First-principles data

diffusion of the pair of substitutional Si and a vacancy on Ni sites along the Σ5 (210)[001] symmetric tilt grain boundary in CsCl-type NiAl by PBEsol (remark: not checked against measurements; the defect's lowest form includes an antisite, and might come apart; a path might leave an antisite behind; a lower path may exist) => migration energy barrier in the [001] direction 1.55 eV, migration energy barrier in the [12̄0] direction 2.58 eV, lowest activation energy for migration along the boundary minus that in the bulk -0.82 eV, migration barrier in the easiest direction minus the bulk's, plus the segregation energy -2.24 eV
reaction Si3H8* → SiH3SiH2* + SiH3* on Si-terminated MnP-type RhSi(011) (axes b < a < c) precovered with 4.4 PF3 per nm², 1.58 nm² of surface per periodic cell by r2SCAN+rVV10//rev-vdW-DF2 (remark: not checked against measurements; it may split as it lands; an adsorbed state may be short-lived) => ΔE_rxn (species adsorbed separately) -0.86 eV
dimerized Si(100) (2×1) with a single Cl chemisorbed on every dimer atom, recoil ejection of SiCl from the surface, group recoil of SiCl at polar 50° from the outward normal, random open azimuth, Si of the group 1.94 Å below the topmost atom with 3 bonds to surface Si atoms, 1.18 nm² slab cell, 0 K by HSE06 on r2SCAN geometries (remark: the same calculation in r2SCAN missed its lab check on differences between elements' cohesive energies) => neutral SiCl removal energy at frozen geometry 6.27 eV
β-Si₃N₄(101̄0) functionalized with NH₂ at 4.5/nm² and NH at 4.5/nm², band of the N-H stretch of hydrogen-bonded NH bonded to Hf and Si (one mode per cell) at the reacting site after the step N-H* + HfCl4 → N-HfCl3* + HCl, cell covering 1.3 square nanometres by PBEsol (remark: the product may have lower forms) => average length of the stretching bonds 1.037 angstrom
cubic indium monophosphide (space group F4̄3m), Pᵢ, charge state 0, Cs symmetry by RPBE at r2SCAN's lattice => length of the defect's P-P bond from a single-k-point calculation in a supercell of 64 sites 2.168 angstrom
dissociation of adsorbed N₂O into adsorbed NO and N on (CH₃)₃CN-precovered Mo(110) (2.9 (CH₃)₃CN per nm²), 1.75 nm² of surface per periodic cell by harmonic transition-state theory on RPBE//rev-vdW-DF2 (remark: an adsorbed state may be short-lived; it may split as it lands) => log10 of the forward rate constant in s⁻¹ at 200 °C 12.9, log10 of the forward rate constant in s⁻¹ at 300 °C 12.9, log10 of the forward rate constant in s⁻¹ at 400 °C 13.0
layered hexagonal Zn₀.₆₇Mg₀.₃₃O (flatness imposed) with an Se content of 4.17% on the anion sublattice, relaxed lattice parameters and positions (zero stress), one Zn₃₂Mg₁₆O₄₆Se₂ SQS, no configurational averaging by r2SCAN+rVV10 (remark: not checked against measurements) => a-axis length 3.459 angstrom, unit-cell dimension along the c axis 4.452 angstrom
the gas-phase oxidative addition TaHCp2 + PH3 → TaH2(PH2)Cp2 by ωB97X-D3(BJ) => Hirshfeld charge on Ta in the product 0.29 e
amorphous 10:1:1 indium-gallium-zinc oxide, 60 In atoms, quenched, defect-free, sample ID 5 by r2SCAN with semicore states (remark: such values missed their lab check, which had only other elements; a learned potential made the glass) => average absolute nuclear quadrupole coupling constant C_Q of ¹¹⁵In across all sites 215 MHz, mean absolute ¹¹⁵In C_Q of the 31 InO5 sites 232 MHz, mean absolute ¹¹⁵In C_Q of the 29 InO6 sites 196 MHz
beta-gallium sesquioxide, F_O–Li_Ga complex, charge 0, spin 1/2, on the Ga site with 4 O at a mean 1.84 Å and the O site with 3 Ga at a mean 1.91 Å, about C1 symmetry, nucleus: O with 2 Ga at 1.89 to 2.02 Å and 1 Li at 1.95 Å, with the most spin by r2SCAN on HSE06 geometries => ¹⁷O quadrupole coupling constant -11.0 MHz, atomic spin population (Voronoi partitioning) 0.757 electrons
zinc-blende GaAs (space group F-43m), Zn on Ga's site next to a vacancy of As, charge -1, spin 1/2, about Cs symmetry, nucleus: As with 4 Ga at 2.45 to 2.49 Å, 2.49 Å from the atom with the most spin by r2SCAN on HSE06 geometries (remark: this charge is never the stable one) => ⁷⁵As nuclear quadrupole coupling constant 23.3 MHz, atomic spin population (Voronoi partitioning) 0.054 electrons
O_i in a-In₂O₃, site where it relaxes to a peroxide ion at charge 0, O bonded to In (2.21, 2.42 Å) and its partner O to In (2.25, 2.32, 2.56 Å), E_F at the conduction band bottom, against ½O₂ by DD-PBE0 (remark: a learned potential made the glass; not checked against measurements, and a related check on crystals missed; one site in one model) => E_f (q = 0) 0.90 eV, E_f (q = -2) -1.33 eV
Cu substituting for Si at the Σ3 (112)[1-10] symmetric tilt grain boundary in fluorite CoSi2, substituting for Si 1.4 Å from the boundary plane, one solute atom per 1.04 nm² by r2SCAN (remark: not checked against measurements) => E_seg relative to a substitutional site in bulk CoSi₂ (negative if bound) -0.65 eV
GaAlAs₂ (P-4m2) containing 1.4×10²¹ Si atoms/cm³ in place of 6.25% of the As atoms, neutral dopants arranged periodically in an ordered alloy, fixed undoped r2SCAN cell, without spin-orbit interaction by LAK on r2SCAN geometries (remark: not checked against measurements) => energy separation of the Γ valley from the lowest conduction band minimum in the undoped crystal 0.142 eV, change in Γ-valley energy upon doping, measured from the conduction band edge 0.022 eV, energy of the conduction-band valley on the Γ→M line at 0.94 of its length relative to the CB minimum, undoped host 0.247 eV, change on doping in the energy of the conduction valley at 0.94 of the way from Γ to M relative to the band edge -0.040 eV
gas-phase dissociation Mg(EtCp)(NH2)⁻ → Mg(NH2) + EtCp⁻ by ωB97M-V//ωB97X-D3(BJ) (remark: not checked against measurements; the ion is at best metastable) => reaction energy for dissociation at 0 K 1.76 eV
hexagonal elemental ruthenium (space group P6₃/mmc), cleavage fracture on a (0001) plane decorated with Au_Ru substitutional defects, 3.95 Au atoms/nm² (1 per 4 primitive surface cells), charge-neutral supercell, cleaved between atomic layers 2.13 Å apart by r2SCAN (remark: not checked against measurements) => rigid ΔW_sep per Au atom (doped minus pure crystal) -1.61 eV, maximum traction under rigid separation 34.0 GPa, relative shift of the maximum traction from the pure-crystal value -14.3 %
near-interface Si vacancy in SiO₂/Si(111), on the Si side, 7.8 Å from interface 2, site with 4 Si nearest neighbors, Fermi level at the Si valence band maximum, Si reservoir by HISS (remark: one site in one model; a nearby site is lower; a lower state of another sort isn't counted; not checked against measurements) => E_f (q = 0) 4.64 eV, E_f (q = -1) 5.62 eV
the reaction CH3CHCH2* → CH3CHCH* + H* on Rh(100) by harmonic transition-state theory on optB88-vdW//rev-vdW-DF2 (remark: the same calculation in rev-vdW-DF2 missed its lab check on barriers) => log10 of the forward rate constant in s⁻¹ at 200 °C 9.2, log10 of the forward rate constant in s⁻¹ at 300 °C 9.9, log10 of the forward rate constant in s⁻¹ at 400 °C 10.3, common logarithm of the rate constant of the back reaction in s⁻¹ per site, at 300 °C and unit coverages 8.3, log10 of the reactive sticking coefficient at 300 °C 0.0
polar Pca2₁ phase of HfO₂ with 6.25 cat.% Y and H on 3.12% of anion sites, no applied stress, random alloy modelled by one Hf₃₀Y₂O₆₂H₂ SQS, single-domain, axis convention: 1 the longest axis, 3 parallel to P on the fluorite-referenced branch by PBEsol (remark: not checked against measurements) => e33 piezoelectric coefficient -1.28 C m⁻², e31 piezoelectric coefficient -1.39 C m⁻², e32 piezoelectric coefficient -1.35 C m⁻², e15 piezoelectric coefficient -0.19 C m⁻², e24 piezoelectric coefficient 0.63 C m⁻²
amorphous Ga-Zn oxide (Ga:Zn = 1:1), O atom (neighbours Ga at 1.84 Å (which has 4 O), Ga at 1.85 Å (4 O), Zn at 1.98 Å (4 O)), defect-free, quenched sample 1, 1 eV broadening, energy scale calibrated to ZnO's measured peak by r2SCAN with a full core hole (remark: such values missed their lab check; a learned potential made the glass) => O K-edge absorption threshold (taken at a cross-section of 0.25 Mb) 532.79 eV, O K-edge XAS intensity-weighted average energy (IWAE, 528–548 eV) 538.81 eV, E_peak (O K-edge XAS, peak 1 of 3) 534.9 eV, O K-edge absorption peak energy (2nd of 3 peaks) 537.0 eV, energy of the 3rd of 3 absorption maxima at the oxygen K edge 545.9 eV
F diffusion along the coincidence interface between Ir (111) and the Ta-terminated (0001) face of WC-type TaN, periodic interface cell with 16:13 surface cells, 13.9° between the lattices, TaN strain 2.7% × 2.7% by PBEsol (remark: the same calculation in r2SCAN missed its lab check; an idealized interface; metastable, as the host can rebuild around the defect) => activation energy in the easiest direction minus the bulk value 0.27 eV, Q_gb − Q_v + E_seg (minimum over directions, E_seg < 0 for segregation) -3.84 eV
H₂O₂(aq) oxidation of the Si–C bond of the SiC or SiCO cluster model SiF₃–CH₂SiH₃, with 3 extra water molecules treated explicitly, 1 mol L⁻¹ etchant, oxidation via a multistep mechanism by ωB97M-V/C-PCM//B3LYP-D4 (remark: this method missed its lab check; probably too high, as this functional overestimates saddles with a long O-O bond) => Gibbs energy of the second transition state relative to the separated reactants (Si-O forms, C-O forms, Si-C breaks, O-O breaks and H transfer, 25 °C) 137.8 kJ/mol
GB diffusion of Cl in the Σ5 (310)[001] symmetric tilt GB of fcc Cu by PBEsol (remark: the same calculation in r2SCAN missed its lab check) => solute segregation energy from the preferred site in bulk copper (negative for binding) -1.10 eV
zinc-blende GaP (space group F-43m), Mg on Ga's site next to O on P's site, charge 0, C3v symmetry, local vibrational mode: the highest of 2, shared by the defect's Mg and O by HSE06 at r2SCAN's lattice (remark: the cell may be too small; may lie within the host's longitudinal optical band) => harmonic vibrational frequency (64-site supercell, single k-point) 406 1/cm
bare Al(111) surface, band of the rock of CH3 bonded to N (the 3rd highest in wavenumber of 3 such; one mode per cell) at the reacting site after the step SiMe3* → SiMe2* + Me* (earlier: SiMe3(NMe2) dissociates at its bond to NMe2), cell covering 1.1 square nanometres by rev-vdW-DF2 (remark: such values missed their lab check in r2SCAN+rVV10; the product may have lower forms) => harmonic wavenumber 1070 1/cm
Ge vacancy near the SiO₂/Si₀.₅Ge₀.₅(001) interface (Si₀.₅Ge₀.₅ strained to Si), 9.0 Å into Si₀.₅Ge₀.₅ from interface 2, local environment 2 Ge + 2 Si by r2SCAN (remark: one site in one model; a nearby site is lower; a lower state of another sort isn't counted; the defect moves or rebonds away from this site; not converged with the cell's size; the same calculation in HSE06 missed its lab check) => disproportionation energy U_eff for 2 D^q → D^(q+1) + D^(q−1), q = -2 0.56 eV, disproportionation energy U_eff for 2 D^q → D^(q+1) + D^(q−1), q = -3 0.21 eV
pre-reaction complex of the gas-phase oxidative addition PtCl₂(CO) + HBr → PtHBrCl₂(CO), multiplicity: singlet by PW6B95-D3(BJ)//ωB97X-D3(BJ) (remark: not checked against measurements) => enthalpy minus the summed enthalpies of the isolated reactants, all at 298 K -85.3 kJ/mol
substitutional F on the O site in amorphous In-Ga-O (In:Ga = 1:1), O site with d(O–Ga) = 1.83 Å and d(O–In) = 2.09, 2.10 Å in the defect-free cell by DD-PBE0 (remark: a learned potential made the glass; not checked against measurements; one site in one model; includes a lasting rearrangement of the glass) => O vacancy filling energy relative to ½F₂ (q = 0 empty, q = +1 filled, E_F at the CBM, negative if exothermic) -4.56 eV
α-cristobalite SiO2(101) with 4.9 single silanols per nm², C atom (in C3H9O4Si; bonded to 3 H and Si) of the adsorbed product of the step O-SiHMe(OEt)* + O3 → O-SiMe(OEt)(OOOH)* (earlier: SiHMe(OEt)2 binds at O-H and loses OEt as EtOH), coverage 0.61 per nm² by PBEsol ΔSCF on r2SCAN+rVV10 geometries (remark: not checked against measurements; the product may have lower forms) => core-level C 1s binding-energy shift (relative to C bonded to 3 H and Si in gaseous SiHMe(OEt)2) 0.34 eV
interstitial O near the interface of amorphous Al2O3 on amorphous InGa3Zn2O8, 1.9 Å into the amorphous InGa3Zn2O8 from interface 1, bonded to 2 Ga + 1 Zn at charge +1, bonded to 1 Ga + 1 In + 1 Zn at charge -2, Fermi level at the VBM of amorphous InGa3Zn2O8, against O2 molecules by HISS (remark: one site in one model; includes a wider rearrangement of the stack; the defect moves or rebonds away from this site; not converged with the cell's size; not checked against measurements) => E_f (q = -2) 5.44 eV
gaseous ZnHCl, name: chlorohydridozinc by binary-encounter-Bethe (BEB) theory on G0W0 levels//ωB97X-D3(BJ) (remark: not checked against measurements) => total electron impact ionisation cross-section at 12 eV 0.0674 Å², total electron impact ionisation cross-section at 15 eV 1.05 Å², total electron impact ionisation cross-section at 20 eV 2.60 Å², total electron impact ionisation cross-section at 30 eV 4.74 Å², total electron impact ionisation cross-section at 50 eV 6.44 Å², total electron impact ionisation cross-section at 70 eV 6.82 Å²
AlEt3 adsorbed on bare GaN(10-10), coverage 1.01 per nm², intact by ωB97M-V//r2SCAN+rVV10 (remark: not checked against measurements; counts from the monomer, though the vapour can be largely dimers; at best metastable, as a reacted form is lower in r2SCAN+rVV10) => adsorption energy, negative when adsorption is favourable -2.96 eV